Computed values

Compound, Symmetry, Case, Functional, Result
SnMoO4, I4_1md, -, PBEsol, formation energy per atom -1.8 eV/atom
Sc2MnFeCoAl, P21/m, 1 + 1 superlattice, PBEsol, magnetic moment 0.4 μ_B/atom